* CsNa2TaS4 (space group I-42m), Pb substituting for Na, 1 in 8: GGA-PBEsol net spin magnetic moment per cell 1 Bohr magnetons, maximum atom-resolved spin moment 0.242 Bohr magnetons
* trigonal InGa3P3Sb (space group P3m1), Ga-site Mg (next to 1 P and 3 Sb), 1 in 12: optPBE-vdW (remark: doubtful: the moment doesn't fit the electron count, so bands are partly filled on this k-mesh) net spin magnetic moment per cell 0.652 Bohr magnetons, maximum atom-resolved spin moment 0.076 Bohr magnetons
* rhombohedral Zn3Si3WO12 (space group R3), Zn-site Ga, 1 in 6: GGA-PBEsol net spin magnetic moment per cell 1 Bohr magnetons, maximum atom-resolved spin moment 0.256 Bohr magnetons
* rhombohedral Ca2LaRuO6 (space group R-3), Ru-site Re, 1 in 4: mBEEF (remark: doubtful: the moment doesn't fit the electron count, so bands are partly filled on this k-mesh) net spin magnetic moment per cell 9.106 Bohr magnetons, maximum atom-resolved spin moment 1.934 Bohr magnetons
* monoclinic AlSeI (space group C2/m), Se-site Bi, 1 in 12: DFT-LDA net spin magnetic moment per cell 1 Bohr magnetons, maximum atom-resolved spin moment 0.557 Bohr magnetons
* KBiO3 (space group Pn-3), neutral K vacancy (3-fold site), 60-atom cell: r²SCAN net spin magnetic moment per cell 1 Bohr magnetons, maximum atom-resolved spin moment 0.049 Bohr magnetons
* pyrochlore manganese pyroantimonate, O-site N (4-fold site), 1 in 28: r²SCAN (remark: not the ground state) net spin magnetic moment per cell 38.97 Bohr magnetons, maximum atom-resolved spin moment 4.473 Bohr magnetons
* zinc blende beryllium selenide (space group F-43m), Be-site Au, 1 in 27: r²SCAN (remark: doubtful) net spin magnetic moment per cell 1 Bohr magnetons
* orthorhombic InAl6N7 (space group Imm2), Al-site Mg (site 2 of 3), 16.7% Mg: HSE (remark: doubtful) net spin magnetic moment per cell 0.500 Bohr magnetons, maximum atom-resolved spin moment 0.210 Bohr magnetons
* rhombohedral calcium tin oxide (space group R-3), Ca-site Gd, 12.5% Gd: GGA-PBEsol (remark: doubtful) net spin magnetic moment per cell 6.963 Bohr magnetons, maximum atom-resolved spin moment 6.806 Bohr magnetons
* chalcopyrite cadmium tin arsenide, Sn-site Co, 1 in 8: GGA-PBEsol net spin magnetic moment per cell 0.979 Bohr magnetons, maximum atom-resolved spin moment 0.616 Bohr magnetons
* rhombohedral NaYIn2I6 (space group R3), neutral I vacancy defect (site 1 of 2), 30-atom cell: optB88-vdW net spin magnetic moment per cell 1 Bohr magnetons, maximum atom-resolved spin moment 0.346 Bohr magnetons
* monoclinic Zn2Si2As3Sb (space group C2), Sb-site Sn, 1 in 4: DFT-LDA (remark: doubtful) net spin magnetic moment per cell 0.000 Bohr magnetons, maximum atom-resolved spin moment 0.000 Bohr magnetons
* kesterite-type CZGS, Zn-site Ru, 1 in 4: r²SCAN+D3(BJ)-ATM net spin magnetic moment per cell 2 Bohr magnetons, maximum atom-resolved spin moment 1.232 Bohr magnetons
* tetragonal Rb4RhO5 (space group I4), O-site Cl (site 1 of 2), 1 in 15: GGA-PBEsol net spin magnetic moment per cell 8 Bohr magnetons, maximum atom-resolved spin moment 1.162 Bohr magnetons
* Pt3NiO8, neutral Pt vacancy defect in a sheet, 36-atom cell: GGA-PBEsol (remark: doubtful: the moment doesn't fit the electron count, so bands are partly filled on this k-mesh) net spin magnetic moment per cell 1.534 Bohr magnetons, maximum atom-resolved spin moment 0.140 Bohr magnetons
* scheelite zirconium germanate, Zr-site Zn, 1 in 8: GGA-PBEsol net spin magnetic moment per cell 2 Bohr magnetons, maximum atom-resolved spin moment 0.157 Bohr magnetons
* monoclinic RbH4VO2F4 (space group C2/c), neutral H vacancy defect (site 1 of 2), 24-atom cell: GGA-PBEsol net spin magnetic moment per cell 3 Bohr magnetons, maximum atom-resolved spin moment 1.379 Bohr magnetons
* copper(II) molybdate-III, Cu-site Hf, 1 in 4: WC (remark: not the ground state) net spin magnetic moment per cell 1 Bohr magnetons, maximum atom-resolved spin moment 0.257 Bohr magnetons
* tetragonal LiCd2AlSe4 (space group I-4), Al-site Pb, 1 in 5: PBEsol+D3(BJ) net spin magnetic moment per cell 0.926 Bohr magnetons, maximum atom-resolved spin moment 0.096 Bohr magnetons
* trigonal AcCuTeO6 (space group P312), neutral interstitial Ac, 27-atom cell: PBEsol+U net spin magnetic moment per cell 3 Bohr magnetons, maximum atom-resolved spin moment 0.681 Bohr magnetons
* Bi4Si3O12 (space group I-43d), Zn substituting for Si, 1 in 6: r²SCAN+rVV10 net spin magnetic moment per cell 2 Bohr magnetons, maximum atom-resolved spin moment 0.155 Bohr magnetons
* tetragonal Ti2VO6 (space group P42/mnm), neutral O vacancy defect (site 1 of 2), 36-atom cell: r²SCAN net spin magnetic moment per cell 6 Bohr magnetons, maximum atom-resolved spin moment 1.407 Bohr magnetons
* tetragonal bismuth oxyselenide (space group I4/mmm), Bi-site Ru, 1 in 18: TM (remark: doubtful: the run may have ended in a false, metastable or unconverged electronic or spin state) net spin magnetic moment per cell 1 Bohr magnetons, maximum atom-resolved spin moment 0.860 Bohr magnetons
* MgMn2Cl6 (space group C2/m), neutral Cu interstitial, 36-atom cell: optB88-vdW (remark: not the ground state) net spin magnetic moment per cell 39 Bohr magnetons, maximum atom-resolved spin moment 4.560 Bohr magnetons
* InAlAsSb (space group R3m), neutral In vacancy (next to 1 As and 3 Sb), 32-atom cell: r²SCAN (remark: doubtful) net spin magnetic moment per cell 0.261 Bohr magnetons, maximum atom-resolved spin moment 0.038 Bohr magnetons
* monoclinic Nb4Rh5As5 (space group C2), Rh-site Fe (7-fold site), 1 in 10: r²SCAN net spin magnetic moment per cell 1 Bohr magnetons, maximum atom-resolved spin moment 1.390 Bohr magnetons
* monoclinic indium niobate (space group P2/c), Nb-site Lu, 25% Lu: optB86b-vdW net spin magnetic moment per cell 2 Bohr magnetons, maximum atom-resolved spin moment 0.453 Bohr magnetons
* monoclinic Mg2Zr3O8 (space group C2/m), Zr-site vanadium (site 2 of 2), 1 in 6: r²SCAN net spin magnetic moment per cell 1 Bohr magnetons, maximum atom-resolved spin moment 0.839 Bohr magnetons
* SnCr2Te4 (space group I41/amd), neutral Sn vacancy, 28-atom cell: r²SCAN+rVV10 net spin magnetic moment per cell 24.08 Bohr magnetons, maximum atom-resolved spin moment 3.464 Bohr magnetons
* RbCuMnTe2 (space group Imm2), neutral Mn vacancy, 30-atom cell: vdW-DF-cx net spin magnetic moment per cell 3.003 Bohr magnetons, maximum atom-resolved spin moment 4.060 Bohr magnetons
* NiO (space group Fm-3m), Br substituting for O, 1 in 16: r²SCAN (remark: not the ground state) net spin magnetic moment per cell 31 Bohr magnetons, maximum atom-resolved spin moment 1.702 Bohr magnetons